Calculated properties

## FeGaSi [Pmmm]
r2SCAN+rVV10 results
bulk modulus B0: 123 GPa

## Li17Zn15N16 [Cmm2]
r2SCAN meta-GGA results
bulk modulus B0: 122 GPa

## Gd5IrTe4 [I4/m]
r2SCAN+rVV10 results
bulk modulus B0: 56 GPa

## BaLa₃Ru₇IrB₈ [P-1]
r2SCAN meta-GGA results
bulk modulus B0: 170 GPa